A surface Co atom (bonded to H and 9 Co; level with the adsorbate-free surface's top heavy atom; one of 2 alike) beside the adsorbed product of the step EtSH → SEt* + H* (EtSH dissociates at a bond to H) on clean Co(0001) (areal coverage of 1.19 per square nanometer) was studied in r2SCAN ΔSCF on r2SCAN+rVV10 geometries (remark: its lab check passed, but had no case like this; the product may have lower forms; about the mean of a spin-split line), where its E_B(Co 2p3/2) − E_B(substrate Co 2p3/2) equals -0.06 eV, its ΔBE_initial(Co 2p3/2) vs. substrate peak equals -0.09 eV and its final-state relaxation term in BE(Co 2p3/2) − BE(substrate Co 2p3/2) equals 0.03 eV. A surface Co atom (bonded to 7 Si, and to Br of the adsorbate; 0.5 Å below the adsorbate-free surface's top heavy atom) beside adsorbed atomic Br on bare CoSi2(111) slab whose topmost trilayer is Si–Co–Si (areal coverage of 0.91 per square nanometer) was studied in r2SCAN ΔSCF on r2SCAN+rVV10 geometries (remark: its lab check passed, but had no case like this), where its E_B(Co 2p3/2) − E_B(substrate Co 2p3/2) equals -0.32 eV, its ΔBE_initial(Co 2p3/2) vs. substrate peak equals -0.13 eV and its final-state relaxation term in BE(Co 2p3/2) − BE(substrate Co 2p3/2) equals -0.19 eV.